Calculated properties

With rev-vdW-DF2, we obtain for F(ads) on Ir(111) predosed with O to 5.8 atoms per nm² (1.03 nm² cell) a closest F(ads)–Ir(surf) contact of 1.95 angstrom.